r²SCAN+rVV10 gives Hg2 In2 Se5 in C2, No. 5 a mean atomic volume of 28.4 Å^3/atom.